Simulation summary

| Crystal | Symmetry | Case | Method | Remark | Result |
|---|---|---|---|---|---|
| AlN | - | Li_Al-O_N pair, charge 0, spin 1/2, about Cs symmetry, nucleus: N with 4 Al at 1.89 to 1.91 Å, 2.89 Å from the atom with the most spin, mean of 2 alike | r²SCAN on HSE06 geometries | - | C_Q(¹⁴N) 0.22 MHz; integrated spin magnetization in the atom's Voronoi volume 0.047 electrons |
| h-BN | #194 | B_N-Be_B pair, at the measured lattice, charge 0, spin 1/2, about Cs symmetry, nucleus: N with 3 B at 1.44 to 1.45 Å, 3.33 Å from the atom with the most spin, mean of 2 alike | r²SCAN on HSE06 geometries | - | C_Q(¹⁴N) -0.03 MHz; integrated spin magnetization in the atom's Voronoi volume 0.016 electrons |
| GaN | - | Cd_Ga-Ga_i pair, charge +1, spin 1/2, about Cs symmetry, nucleus: N with 4 Ga at 1.94 to 1.95 Å, 4.88 Å from the atom with the most spin | HSE | this charge is never the stable one; the sign means little, as η is near 1 | C_Q(¹⁴N) 0.19 MHz; EFG asymmetry (V_xx − V_yy)/V_zz 0.91 |
| β-Si3N4 | #176 | C_Si-Hf_Si pair, charge -1, spin 1/2, about Cs symmetry, nucleus: N with 1 C at 1.46 Å and 2 Si at 1.74 to 1.78 Å, 1.46 Å from the atom with the most spin, mean of 2 alike | HSE | the sign means little, as η is near 1 | C_Q(¹⁴N) -3.35 MHz; EFG asymmetry (V_xx − V_yy)/V_zz 0.95 |